Formula	Symmetry	Method	Remark	E_form [eV per atom]
SrNi₂Si₂	I4/mmm	PBEsol	-	-0.6
HgAl₂O₄	P-42m	r2SCAN	-	-2.3
Sc₂MnRh₃	P-3m1	PBEsol	-	-0.7
MnPt₂PdCo₂	P4mm	HSE06	doubtful: it includes the strain energy of another functional's geometry	-0.3
Mg5Y	P4/mmm	HSE06	doubtful: it includes the strain energy of another functional's geometry	-0.1
PbAt₂	P6₃mc	PBEsol	doubtful: it includes the strain energy of another functional's geometry	-0.7
Ag₂CdPbSSe₃	Amm2	r2SCAN	-	-0.3
GaAl₄As₄Sb	I-4m2	r2SCAN	-	-0.5
Au2InSeS2	Cc	PBEsol	-	-0.2
CsGeBi	P6₃mc	PET-OMat-S (machine-learned potential)	-	-0.1
Y3Co2Pb3	C2/m	MS1	doubtful: it includes the strain energy of another functional's geometry	-0.4
Ti8Ni	I4/mmm	r2SCAN	-	0.0